Computed values

monoclinic CoNi$_4$O$_8$ (C2/m); r2SCAN+U; calculated energy gap: 0.00 eV